rev-vdW-DF2 gives Mn6CoNi [P-6m2] (remark: doubtful: it includes the strain energy of another functional's geometry) a formation energy per atom of -0.02 eV per atom.
rVV10 predicts that NbHf2Se2Te4 [P3m1] has a mean atomic volume of 28.9 Å3/atom.
DFT (LDA) predicts that C8H6S2 [P21/c] (+1.5% uniaxial strain along [001]) has a computed E_gap of 2.64 eV.
AM05 predicts that MgZnSeTe [R3m] has a directionally averaged hole effective mass (harmonic mean) of 0.329 m0, a polycrystalline shear modulus in the Voigt-Reuss-Hill approximation of 16.37 GPa, a modulus of elasticity (Hill average) of 43.83 GPa, a C11 of 69.21 GPa and a C12 of 32.26 GPa.
WC gives Ti2CuAl2 [I4mm] (-2% biaxial strain in the (001) plane) a density of states N(E) averaged over approximately EF ± 0.2 eV of 0.691 states/eV per atom.
DFT-r2SCAN predicts that Co2Ti3Al3 [P4/mmm] has a lowest optical phonon frequency at Γ (imaginary shown as negative) of 98.34 cm⁻¹.
DFT-r2SCAN predicts that W3MoSi8 [Cmmm] has a lattice parameter along the a axis of 6.426 Å, a lattice parameter b of 15.61 Å, a lattice parameter c of 3.210 Å, a volumetric mass density of 8.993 g/cm^3, a mean nearest-neighbor separation of 2.588 Å and a shortest bond length from Si to its first coordination sphere of 2.572 Å.
CHGNet 0.3.0 (machine-learned potential) predicts that Ga3AlPAs3 [P3m1] (+1% biaxial strain in the (10-10) plane) has a mean atomic volume of 23.0 Å3/atom.